{"compound": "borophosphosilicate glass (Si₂₈B₆P₄O₇₅, B:P:Si = 3:2:14)", "system": "one Kr atom, energetically preferred site in one glass model, centered 3.02 Å from the nearest atom of the unperturbed network, closest approach Kr–O at 3.15 Å, guest at rest", "method": "r2SCAN+rVV10", "remark": "the glass is a bond-switching model", "highest harmonic vibrational wavenumber of the guest in the rigid glass [cm-1]": 80, "2nd highest harmonic frequency of the guest (host atoms fixed) [cm-1]": 50, "3rd highest guest harmonic frequency in the frozen-host approximation [cm-1]": 40}
{"compound": "cubic boron nitride", "system": "boron–nitrogen divacancy (V_B–V_N), charge +1, spin 1/2, about Cs symmetry, nucleus: B with 4 N at 1.52 to 1.59 Å, 1.52 Å from the atom with the most spin", "method": "r2SCAN on HSE06 geometries", "nuclear quadrupole coupling constant of ¹¹B [MHz]": 0.46, "spin-up minus spin-down electron count in the atom's Voronoi cell [electrons]": -0.009}
{"compound": "amorphous InGaZnO4", "system": "Ga atom (bonded to 4 O; 3.00 Å from the defect) at an O vacancy (charge 0; the missing O was bonded to 1 In and 2 Zn; nearest metals Zn at 1.9 Å, In at 1.9 Å, Zn at 2.3 Å, Ga at 2.8 Å and Ga at 3.0 Å)", "method": "LAK on r2SCAN geometries", "remark": "such values missed their lab check; a learned potential made the glass", "nuclear quadrupole coupling constant C_Q of ⁷¹Ga [MHz]": 12.4}
{"compound": "NH₃ attack on a Si(OH)₂F-OSi(OH)₃ cluster representing SiO₂ with Si–O bond rupture in aqueous medium", "system": "extra explicit waters: 3, etchant: 1 M, mechanism: associative", "method": "PBE0-D3(BJ)/SMD//B3LYP-D4", "remark": "this method missed its lab check; the change with temperature is unreliable", "log10(k_Eyring/s⁻¹) per bond at 80 °C with 1 mol/L etchant": -1.8}
{"compound": "Y₂Si₂O₇ glass", "system": "reaction Si-O + H2O → Si-OH + H-O of one molecule with one Si-O bond, reaction at Si in 4-fold O coordination, cleaving a representative 1.62 Å bond to O that is linked to 1 Si and 2 Y at 96° and 122° to the cleaved bond", "method": "PBE0-D3(BJ) on r2SCAN+rVV10 geometries", "remark": "a learned potential made the glass; the molecule splits at another bond first; the attacked bond doesn't fully break", "calculated Eg(Γ) of the product cell [eV]": 6.86}
{"compound": "threefold-coordinated Si atom with one dangling bond and three O neighbours, near the interface between SiO₂ and Si(110)", "system": "4.3 Å from interface 2 on the amorphous SiO₂ side", "method": "TASK", "remark": "one site in one model; one charge is only metastable; the same calculation in HSE06 missed its lab check", "ε(+1/0) − E_VBM, Si [eV]": -0.03, "ε(0/-1) − E_VBM, Si [eV]": 2.06}
{"compound": "Ag", "space_group": "Fm-3m", "system": "Co on Ag's site next to a vacancy of Ag, in the lowest form on its migration path", "method": "r2SCAN meta-GGA", "remark": "a rival form or path lies close; the same calculation in PBEsol missed its lab check", "defect relaxation volume [Å^3]": -10.1}
{"compound": "Si(001)-(2×1) with H on the surrounding sites and one P atom in the nearest non-bonded equivalent top-layer site", "system": "reaction Cl* + H* → HCl(g) (recombinative desorption) at neighbouring atoms of two dimers in one row (Si-Cl and Si-H), H-free P, 2.36 nm² cell", "method": "transition-state theory on RPBE//r2SCAN+rVV10", "remark": "r2SCAN+rVV10 missed its lab check on barriers; a lower path may exist; the products lie above the transition state", "log k (base 10, s⁻¹), 400 °C": -6.0, "log k (base 10, s⁻¹), 600 °C": -1.4, "log k (base 10, s⁻¹), 800 °C": 1.5, "log k (base 10, s⁻¹), 1000 °C": 3.4}
{"compound": "gaseous PtI2", "system": "name: platinum diiodide", "method": "B2GP-PLYP-D3(BJ)//ωB97X-D3(BJ)", "remark": "not checked against measurements; probably a little low, as the bonds to iodine come out too short", "vertical electron affinity EA_v [eV]": 3.38, "vertical detachment energy of the anion [eV]": 3.61}
{"compound": "gaseous MgCp(SH)", "system": "name: (cyclopentadienyl)(sulfanyl)magnesium", "method": "ωB97M-V without VV10//ωB97X-D3(BJ)", "remark": "not checked against measurements", "orientationally averaged static electronic polarizability [Å^3]": 14.5}
{"compound": "structure consisting of two bcc Mo(110) leads separated by 4 monolayers of bcc Ta(110)", "system": "stack given from the bottom up, maximum strain 3.1%, parallel close-packed rows", "method": "GGA-PBEsol", "remark": "the same calculation in r2SCAN missed its lab check; an idealized interface", "adhesion energy between the tantalum layer and the upper molybdenum [J/m2]": 6.12}
{"compound": "MIM structure with a monoclinic HfO₂(010) dielectric and TiN(001) electrodes", "system": "O atom (bonded to 3 Hf at 2.02 to 2.09 Å; 2.5 Å from the defect's centre; 4.3 Å into the monoclinic HfO2(010) from the electrode's outer plane) at interstitial O (2.1 Å into the monoclinic HfO2(010) from the electrode's outer plane) in a stack", "method": "PBEsol ΔSCF on r2SCAN geometries", "remark": "atoms' shifts narrowly missed their lab check; one small model of the interface; the stack has a lower, rebuilt form; includes a wider rearrangement of the stack; atoms move off their sites; the oxide's binding energies are probably too high", "O 1s XPS peak position in binding energy (EF = 0, calibrated to one measured peak) [eV]": 530.92}
{"compound": "SiGe (F-43m) with N on 0.926% of the Si sites (2.2×10²⁰ cm⁻³)", "system": "ordered alloy, periodic array of neutral dopants, at the undoped r2SCAN lattice, no spin-orbit coupling", "method": "LAK on r2SCAN geometries", "remark": "not checked against measurements", "CB group velocity divided by that of the pristine host, corrected for supercell folding and taken at the level one electron per impurity atom would reach": 0.93, "conduction-band unfolding weight at the nominal Fermi energy for one electron per impurity [%]": 95, "N-derived fraction of the conduction band (CB) at the nominal Fermi level for one electron per impurity [%]": 0.8, "replaced-atom character of the undoped conduction band at the energy corresponding to a filling of one electron per dopant [%]": 0.4}
{"compound": "corundum (aluminum oxide)", "system": "carbon–vacancy complex (C_O–V_O), charge-state-specific ground-state geometry", "method": "r2SCAN meta-GGA", "remark": "not checked against measurements", "relaxation volume at charge +2, Fermi level at the top of the valence band [Å^3]": 4.8, "relaxation volume (charge state +2, electron reservoir at the CBM) [Å^3]": 20.7, "dΔE_f/dε for (001) in-plane biaxial strain (positive in tension), q = +2, εF = 0 at the VBM [meV/%]": -56, "minimum ∂E_form/∂ε over orientations, uniaxial tension along [100] with lateral relaxation, charge state +2, Fermi level at Ev [meV/%]": -85, "upper limit over orientations of the formation energy vs. tensile strain slope, uniaxial stress along [100], charge +2, Fermi energy at the valence band edge [meV/%]": 30}
{"compound": "reaction [VOF(OH)(H₂O)₃]⁺ ⇌ [VOF(OH)₂] + 2 H₂O + H⁺ in aqueous solution", "method": "LC-ωPBE-D3(BJ)/SMD//B3LYP-D4 with no outer waters and a literature proton hydration energy", "remark": "the same calculation in ωB97M-V/SMD missed its lab check; the method's mean absolute error on like measurements is 4.1 log units", "pKa (25 °C)": -9.3}
{"compound": "gas-phase reaction Mo(MeCp)(CO)(NO) + cyclo[NHSiH2NHSiH2] → MoH(cyclo[NSiH2NHSiH2])(MeCp)(CO)(NO)", "system": "second reactant: a molecular model of a silazane ring of two Si; surface modeled: silicon nitride", "method": "r2SCAN-D4//ωB97X-D3(BJ)", "remark": "not checked against measurements; a structure keeps a stray imaginary mode", "enthalpy of the singlet transition state relative to the separated reactants at 298 K [kJ/mol]": -40.5}
{"compound": "Si₂₇C₁₈O₄₅H₅₄ supercell representing low-k OSG (SiCOH) with 2 terminal methyls per 3 Si", "system": "reaction Si-CH3 + HBr → Si-Br + CH4 of one molecule with one Si-CH3 bond, for one representative 1.85 Å Si–C bond, attacked Si coordinated by 3 O and 1 C, leaving C by 3 H and 1 Si, at 108°, 112° and 113° to the breaking bond", "method": "r2SCAN+rVV10", "remark": "not checked against measurements; the glass is a bond-switching model", "insertion energy of the intact molecule from the gas phase to a site beside the bond in the empty glass [eV]": -0.35}
{"compound": "Ta-site Rh in amorphous Ta₄₀W₃₅Si₂₅", "system": "average over sites", "method": "r2SCAN meta-GGA", "remark": "not checked against measurements; a learned potential made the glass; only 2 sites gave a value", "E_sub (vs. bulk Rh and bulk Ta) [eV]": -0.22}
{"compound": "H diffusion in tetragonal MoSi₂ from the subsurface toward the Si-terminated (112) facet", "system": "from the most stable absorbed state of H at depth 2.15–4.3 Å to that at depth ≤ 2.15 Å, at 1.2 atoms/nm², tunneling ignored", "method": "r2SCAN+rVV10 + harmonic transition-state theory on rescaled rev-vdW-DF2 geometries and vibrations", "remark": "not checked against measurements", "log10 of the rate coefficient in 1/s at 200 °C": 12.6, "log10 of the rate coefficient in 1/s at 300 °C": 12.7, "log10 of the rate coefficient in 1/s at 400 °C": 12.8}
{"compound": "gas-phase dissociative ionization e⁻ + HfH(NMe2)3 → HfH(NMe2)2 + NMe2⁺ + 2 e⁻", "method": "r2SCAN-D4//ωB97X-D3(BJ)", "remark": "not checked against measurements; a ground state's spin is unsure; the ion is taken intact, though it has a lower isomer", "minimum energy thermochemically required for the reaction at 0 K [eV]": 12.64}
{"compound": "the gas-phase dissociative ionization e⁻ + NFCl2 → NFCl⁺ + Cl + 2 e⁻", "method": "PBE0-D3(BJ)//ωB97X-D3(BJ)", "remark": "not checked against measurements", "minimum energy thermochemically required for the reaction at 0 K [eV]": 12.21}
{"compound": "β-Ga2O3 (C2/m) with Si on 4.17% of the Ga sites (1.6×10²¹ cm⁻³)", "system": "periodic array of neutral dopants, site beside 4 O, at the undoped r2SCAN lattice, site symmetry m, no spin-orbit coupling", "method": "TASK on r2SCAN geometries", "remark": "not checked against measurements", "doped-to-undoped band velocity ratio at the Fermi surface, corrected for supercell band folding": 0.99, "Bloch character of the unfolded band at the Fermi energy [%]": 98, "contribution of silicon orbitals to the band on the Fermi surface (FS) [%]": 0.7, "fraction of the band on the replaced host atom prior to doping, at the Fermi surface [%]": 2.2}
{"compound": "alpha-quartz germania", "system": "missing oxygen atom, charge +1, spin 1/2, about C1 symmetry, nucleus: Ge with 4 O at 1.74 to 1.75 Å, 3.18 Å from the atom with the most spin", "method": "DD-PBE0 on HSE06 geometries", "remark": "this charge is never the stable one", "CQ(⁷³Ge) [MHz]": 9.13, "spin-up minus spin-down electron count in the atom's Voronoi cell [electrons]": 0.012}
{"compound": "amorphous oxide with a metal composition of In:Ga:Zn = 1:1:2", "system": "O atom (bonded to 2 In, 1 Ga and 1 Zn; 3.43 Å from the defect) at an O vacancy (charge +2; the missing O was bonded to 2 In and 2 Zn; nearest metals Zn at 2.0 Å, In at 2.4 Å, In at 2.4 Å, Zn at 3.0 Å and Ga at 3.4 Å)", "method": "LAK on r2SCAN geometries", "remark": "such values missed their lab check; a learned potential made the glass; includes a lasting rearrangement of the glass", "¹⁷O C_Q [MHz]": 2.41}